{"formula": "low-density a-InGaZnO4 (ρ = 5.53 g/cm³)", "case": "In atom (with a share of the trapped electrons; neighbours O at 2.06, 2.13, 2.29 and 2.40 Å; nearest metal In at 2.76 Å; 2.03 Å from the defect) at an O vacancy (charge 0; the missing O was bonded to 4 In; nearest metals In at 2.0 Å, In at 2.1 Å, In at 2.5 Å, In at 2.5 Å and Ga at 3.5 Å)", "xc": "HSE06 on r²SCAN geometries", "remark": "such values missed their lab check, which had only other elements; a learned potential made the glass; the sign means little, as η is near 1", "¹¹⁵In NMR quadrupolar coupling parameter C_Q [MHz]": -282, "η (EFG)": 0.99}
{"formula": "methylated amorphous SiO2 (a model of SiOCH), with 2.8 Si-CH3 and 1.4 OH per nm²", "case": "1-hexene adsorbed, 1.45 nm² cell, gas at 10 Pa", "xc": "transition-state theory on optB88-vdW//r²SCAN+rVV10", "remark": "not checked against measurements; one patch of a glass that a learned potential made; the slab may have a lower form", "log10 of the equilibrium fractional coverage of the molecular (non-dissociated) precursor state at 250 °C, ignoring its reactions": -5.5}